Calculated properties

Crystal  Space group  System  Theory  Remark  Result
ZnCaTeS  R3m  -  DFT-r2SCAN  -  electronic contribution to the dielectric constant from r2SCAN 5.29
TiNbAl2Ge2  Amm2  -  DFT-r2SCAN  -  bulk modulus 129 GPa
RbIO2F2  Pca21  -  r²SCAN+rVV10  -  shear modulus 9 GPa; Young's modulus E 24 GPa
Na4Au3Ga  I4/mcm  -  DFT-r2SCAN  -  spin polarization of the current (negative for minority spin) 0.00 %; minimum plasma energy ħω_p over all directions 2.56 eV; maximum plasma frequency over all directions 4.48 eV; ρ × λ 30.4 10⁻¹⁶ Ω m²; best-axis resistivity scaling figure of merit ρ_0 × λ 19.0 10⁻¹⁶ Ω m²; resistivity–mean free path product along the least favorable axis 43.2 10⁻¹⁶ Ω m²
Mg4Se3S  Pmm2  -  r²SCAN+rVV10  -  r2SCAN Boltzmann-transport lattice thermal conductivity κ_l along the best-conducting direction at room temperature 17.20 W/mK
Sr2Ti3O8  Cmmm  -  r²SCANh  -  atomic volume 11.6 Å3/atom
Ga5RhTi6  Immm  -  DFT-r2SCAN  -  atomic volume 15.4 Å3/atom
ZnCu2SiTe2S2  C2  -  Boltzmann equation in r²SCAN  -  coherence fraction κ_C/(κ_P + κ_C) at room temperature from r2SCAN BTE calculations 1.32 %; maximum-to-minimum directional phonon thermal conductivity ratio at room temperature from the r²SCAN functional 1.05; minimum over directions of the r2SCAN lattice thermal conductivity (LTC) at room temperature 5.79 W/mK; mean relative phonon linewidth at room temperature (r2SCAN) 2.4 %; isotropic average of the lattice thermal conductivity tensor at room temperature (Boltzmann transport, r2SCAN meta-GGA) 5.93 W/mK
V5Te8  C2/m  (11-1) surface  DFT-r2SCAN  -  surface formation energy 0.34 J/m^2
antiperovskite Co3SnC  Pm-3m  -  r²SCAN+DMFT at 600 K with a fixed double counting  with mostly assumed scattering  paramagnetic DMFT electronic thermal conductivity at 600 K 16.8 W/mK
Ti5Sr5O13  P4/m  -  DFT-r2SCAN  -  bulk modulus 138 GPa
Ga2Cu2Te3Se  C2  -  Boltzmann equation in r²SCAN+rVV10  -  coherence fraction κ_C/(κ_P + κ_C) at room temperature from r2SCAN BTE calculations 0.82 %; anisotropy factor κ_lat(max)/κ_lat(min) at room temperature from the BTE with the r2SCAN meta-GGA 1.06; 300 K lattice thermal conductivity (LTC) in the lowest-κ direction from r2SCAN Boltzmann transport calculations 9.77 W/mK; average relative linewidth ⟨Γ/ω⟩ at room temperature from the r2SCAN phonon Boltzmann equation 1.30 %; isotropic average of the lattice thermal conductivity tensor at room temperature (Boltzmann transport, r2SCAN meta-GGA) 9.99 W/mK